## amorphous InGaZnO4 cooled from the melt at 3 K/ps, In atom (bonded to 5 O at 2.02 to 2.21 Å), defect-free, quenched sample 4
DFT (r2SCAN) results
remark: such values missed their lab check, which had only other elements; a learned potential made the glass
nuclear quadrupole interaction constant C_Q(¹¹⁵In): -265 MHz
quadrupolar asymmetry parameter ηQ: 0.48

## monoclinic ZrO2 (P2_1/c), Rh incorporated on the Zr sublattice, net spin 0 μB at charge -1 and 1 μB at charge -2
DFT (r2SCAN) results
remark: one charge is never the lowest (negative U)
mass-weighted displacement ΔQ between charge states -1 and -2: 3.00 amu^½ Å
largest single-atom relaxation between charge states -1 and -2: 0.41 Å

## MoSi2 (I4/mmm), vacancy-mediated Au diffusion, on Mo's site, paired with a vacancy of Mo, rich limits set by the pure elements or spontaneous vacancies, ignoring other compounds
RPBE on r2SCAN geometries results
remark: the same calculation in r2SCAN missed its lab check; may not be converged with the cell's size; an upper bound; diffusion in real samples may be far faster
activation energy for diffusion including vacancy formation in the molybdenum-rich limit: 9.02 eV
activation energy for diffusion including vacancy formation in the silicon-rich limit: 7.64 eV

## P at the symmetric Σ11 (113)[1-10] tilt GB in face-centered cubic Rh, interstitial, 1.19 solute atoms per nm²
DFT (r2SCAN) results
closest P-Rh approach: 2.19 Å
Bader charge qB of the P impurity: 0.29 e
Δδn (normal expansion, relative to clean GB): 0.10 Å

## amorphous oxide with a metal composition of In:Ga:Zn = 2:3:1, O atom (bonded to 1 Ga and 2 Zn at 1.84 to 1.97 Å), defect-free, quenched sample 1
r2SCAN with semicore states results
remark: such values missed their lab check; a learned potential made the glass
¹⁷O quadrupole coupling constant (C_Q): 4.65 MHz

## Si(100)-(2×1), with one H on each dimer atom, etch step F2(g) → 2 F (together on a further Si), with the surface's Si-Si and Si-H parted (the first reaction of F2 near the Si-Si dimer bond of (*Si)2(*SiH)SiF), 1.18 nm² cell
r2SCAN+rVV10 results
ΔZPE_ads (before reaction): 0.01 eV

## one Mo interstitial in carbon-doped oxide (SiCOH) with one in four bridges being CH2, charge 0, mean over cells
DFT (r2SCAN) results
remark: not checked against measurements; the glass is a bond-switching model; an electronic state is unsure; a lower path may be missing
activation barrier for moving 10 Å from the ground-state site: 3.09 eV

## gas-phase dissociation GaF3(thf) → GaF2(thf) + F, thf: tetrahydrofuran
B2GP-PLYP-D3(BJ)//ωB97X-D3(BJ) results
remark: not checked against measurements
dissociation energy at 0 K: 5.63 eV

## amorphous In-Ga-Zn oxide (In:Ga:Zn = 3:1:2), O atom (bonded to 2 In, 1 Ga and 1 Zn at 1.83 to 2.49 Å), defect-free, quenched sample 3
r2SCAN with semicore states results
remark: such values missed their lab check; a learned potential made the glass
¹⁷O quadrupole coupling constant (C_Q): 3.50 MHz

## the gas-phase reaction W2O4Cl4 → 2 WO2Cl2
rev-vdW-DF2//PBE0-D3(BJ) results
remark: not checked against measurements
Δ_dissH(298 K): 53.1 kJ/mol

## Zr2CuGe4 (Cmcm), r2SCAN structure, axes c < a < b
r2SCAN with spin–orbit coupling results
ballistic conductance per unit area across the (001) plane: 0.365 ×10¹⁵ S/m²
ballistic conductance per unit area across the (100) plane: 0.392 ×10¹⁵ S/m²
ballistic conductance per unit area across the (010) plane: 0.176 ×10¹⁵ S/m²
ballistic conductance per unit area across the (110) plane: 0.390 ×10¹⁵ S/m²
ballistic conductance per unit area across the (101) plane: 0.344 ×10¹⁵ S/m²
ballistic conductance per unit area across the (011) plane: 0.364 ×10¹⁵ S/m²

## atomic H adsorbed on Si-terminated CoSi2(111) precovered with 16.1 Si per nm², 1.12 nm² cell
RPBE//rev-vdW-DF2 results
remark: the same calculation in rev-vdW-DF2 missed its lab check on clean surfaces
H2(g)-referenced formation energy: -0.31 eV
change in E_ads with respect to the pristine surface (positive = less strongly bound): -0.04 eV

## pseudomorphic In0.5Ga0.5As/InP(001) heterostructure, interface 2
DFT (r2SCAN) results
remark: the alloy is an ordered stand-in; not checked against measurements
conduction band offset (CBM of InP less that of In0.5Ga0.5As): 0.39 eV

## the reactant complex of the gas-phase protolysis Cu(iPr-amd) + HCl → CuCl + HiPr-amd, singlet; HiPr-amd: N,N'-diisopropylacetamidine, iPr-amd: N,N'-diisopropylacetamidinate
ωB97X-D3(BJ) results
H-N bond distance (bond that forms during the reaction): 4.06 Å
MBO of the H–N bond that forms in the reaction: 0.00

## H interstitial in a metal–insulator–metal stack of amorphous Al2O3 with Pt(111) electrodes, 1.1 Å from the electrode's outer plane at interface 1, 9.9×10¹³ per cm²
hybrid DFT (HSE06) results
remark: one site in one model; run without spin; not checked against measurements
E_f(EF,electrode) relative to molecular H2: -0.49 eV

## (10-14) facet of NiCl2, reaction NiI2* → Ni vacancy + NiI2(g) at a top Ni atom (originally bonded to 5 Cl), 1.44 nm² cell
ωB97M-V//r2SCAN+rVV10 results
remark: not checked against measurements
E_des(etch product): 3.29 eV

## gas-phase dissociative electron attachment e⁻ + Mo(O)MeCl → MoOCl⁻ + CH3
PBE0-D3(BJ)//ωB97X-D3(BJ) results
remark: not checked against measurements; a ground state's spin is unsure
thermochemical onset at 0 K: 1.47 eV

## TiSi2 (Fddd), (011) facet, outer planes as cut: Si2/Si2/Ti2/Si2 at depths of 0.0/1.0/2.0/3.0 Å, axes: 4.8 × 8.3 × 8.5 Å
optB88-vdW//rev-vdW-DF2 results
remark: not checked against measurements; in this method the crystal is unstable against its neighbouring phases
E_surf (at mid-range chemical potentials): 1.94 J m⁻²

## bare β-Si3N4(0001), band of the antisymmetric deformation of CH3 bonded to N (mixed with the scissor of CH2 bonded to C and N; antisymmetric deformation of CH3 bonded to C; the higher in wavenumber of 2 such; 7 modes per cell) at the reacting site after the step Hf(NEtMe)4 → Hf(NEtMe)3* + NEtMe*, 1.5 nm² cell
r2SCAN+rVV10 results
remark: not checked against measurements; the product may have lower forms
infrared intensity I⊥ (per cell, field perpendicular to the surface plane): 24 km/mol

## attack of HF2⁻, accompanied by NH4⁺, that cleaves the Si–O bond of Si(OSiH3)F2-OSiH3 (a molecular model of SiO2) in water, 3 further explicit waters, etchant at 1 mol/L, its parts already together, associative path
LC-ωPBE-D3(BJ)/SMD//B3LYP-D4 results
remark: this method missed its lab check
Gibbs free energy of the product complex relative to the separated reactants at 25 °C: 0.9 kJ/mol

## GaN (F-43m), APB on (110), after sliding sideways from the ideal structure
DFT (r2SCAN) results
normal displacement across the fault (positive for expansion): 0.08 Å

## am-In2O3, In atom (bonded to 5 O; to 4 O without the defect; 3.29 Å from the defect) at interstitial H (charge +1; as a hydroxyl; nearest metals In at 2.6 Å, In at 2.8 Å, In at 2.9 Å, In at 3.2 Å and In at 3.3 Å)
DFT (r2SCAN) results
remark: not checked against measurements; a learned potential made the glass; without the cell's charged background, about 0.2 eV higher per unit of positive charge; with the core hole its sign may differ
initial-state In 1s binding energy relative to the average for indium in the defect-free film: 0.38 eV
initial-state In 1s core-level binding energy shift relative to the same atom in the defect-free structure: 0.02 eV

## hydroxylated α-cristobalite SiO2(101) with 4.9 single silanols per nm², reaction O-Hf(NEt2)3* + H2S → O-Hf(NEt2)2(SH)* + HNEt2 (co-reactant's ligand exchange; following O-H* + Hf(NEt2)4 → O-Hf(NEt2)3* + HNEt2; the grafted Hf is bonded to one O and one OH of the surface), 1.63 nm² cell
transition-state theory on ωB97M-V//r2SCAN+rVV10 results
remark: r2SCAN+rVV10 missed its lab check on barriers; a higher saddle may lie on the way; a lower path may exist
log10 r (r in s⁻¹ per free site), from the gas phase at 1 Torr and 100 °C: -4.5
log10 r (r in s⁻¹ per free site), from the gas phase at 1 Torr and 200 °C: -3.0
log10 r (r in s⁻¹ per free site), from the gas phase at 1 Torr and 300 °C: -1.9
log10 r (r in s⁻¹ per free site), from the gas phase at 1 Torr and 400 °C: -1.2
log10 k_ads→TS (k in s⁻¹) at 100 °C: 0.5
log10 k_ads→TS (k in s⁻¹) at 200 °C: 3.1

## reaction CO* → C* + O* on N-terminated ε-TaN(10-11)
rev-vdW-DF2 results
remark: not checked against measurements
reaction energy for separately adsorbed reactants and products: -1.32 eV

## gas-phase dissociation RuMeCl3 → RuCl3 + CH3
r2SCAN-D4//ωB97X-D3(BJ) results
remark: not checked against measurements; a ground state's spin is unsure
dissociation energy at 0 K: 1.93 eV

## Mn-doped monoclinic ZrO2 (P21/c) with Mn on 9.38% of cation sites and charge-compensating vacancies on 4.69% of O sites, stress-free, one quasi-random Zr29Mn3O61 cell
r2SCAN+rVV10 results
mean Born effective charge on Mn atoms: 2.42 e
mean Born effective charge on Zr atoms: 5.22 e
mean Born effective charge on O atoms: -2.60 e

## cyclo[CH2CH2CH2CH2CH2] adsorbed on Ru(10-11)
detailed balance with unit sticking on r2SCAN+rVV10//rev-vdW-DF2 results
remark: the same calculation in rev-vdW-DF2 missed its lab check on binding energies
log10 of the thermal desorption rate constant k_des in s⁻¹ at 200 °C: 7.3
log10 of the thermal desorption rate constant k_des in s⁻¹ at 300 °C: 8.7
log10 of the thermal desorption rate constant k_des in s⁻¹ at 400 °C: 9.7

## amorphous SiBCN with 8% H (modelled as Si28B24N54C8H10), reaction Si-C + NH3 → Si-NH2 + H-C of one molecule with one Si-C bond, at one 1.82 Å bond picked as typical, with the attacked Si bonded to 3 N and 1 C, and the leaving C to 2 B and 2 Si at angles of 104°, 111° and 119° to the bond
r2SCAN+rVV10 results
remark: the glass is a bond-switching model; this glass's gap and easiest reactions may be those of defects
calculated Eg(Γ) before the molecule arrives: 2.67 eV
calculated Eg(Γ) of the cell in the reactant complex: 2.69 eV
calculated HOMO–LUMO gap of the transition-state cell at Γ: 2.67 eV
calculated band gap Eg of the simulation cell (Γ point, product): 2.71 eV

## dissociation of gaseous PO(OH)2⁻ into PO(OH)⁻ and OH
ωB97M-V//ωB97X-D3(BJ) results
remark: not checked against measurements
dissociation energy at 0 K: 4.47 eV

## Si(110), with one H on each top Si atom versus amorphous SiO2 with 4.1 OH per nm², initial uptake of SiHCl3 with no inhibitor, precursor at 10 Pa
transition-state theory on HSE06-D3(BJ)//r2SCAN+rVV10 (no better than guessing on published processes) results
remark: r2SCAN+rVV10 missed its lab check on sticking probabilities; first steps on ideal surfaces, not a film's selectivity; one patch of a glass that a learned potential made; the limits are for a further step that takes 1 s or no time; the slab has a lower form; this approach missed its lab check on selectivity
lower limit of log10 of the uptake rate on H-terminated Si(110) over that on SiO2 (400 °C): -12.9
lower limit of log10 of the uptake rate on H-terminated Si(110) over that on SiO2 (500 °C): -11.0
lower limit of log10 of the uptake rate on H-terminated Si(110) over that on SiO2 (600 °C): -9.5
upper limit of log10 of the uptake rate on H-terminated Si(110) over that on SiO2 (400 °C): -8.6
upper limit of log10 of the uptake rate on H-terminated Si(110) over that on SiO2 (500 °C): -7.2
upper limit of log10 of the uptake rate on H-terminated Si(110) over that on SiO2 (600 °C): -6.2

## dissociation of Al(N(CH3)2)3F* into Al(N(CH3)2)3* and F* on Al/Rh-terminated RhAl(110)
RPBE//rev-vdW-DF2 results
activation energy from the adsorbed reactant: 0.61 eV

## the reaction SiBrCl2* → SiBrCl* + Cl* on Si-terminated Mo3Si(110)
harmonic transition-state theory on r2SCAN+rVV10//rev-vdW-DF2 results
remark: the same calculation in rev-vdW-DF2 missed its lab check on barriers
log10 k_fwd (s⁻¹) at 200 °C: 8.6
log10 k_fwd (s⁻¹) at 300 °C: 9.4
log10 k_fwd (s⁻¹) at 400 °C: 9.9
log10 of the site-normalized backward rate constant in s⁻¹ at unit coverages, 300 °C: 10.1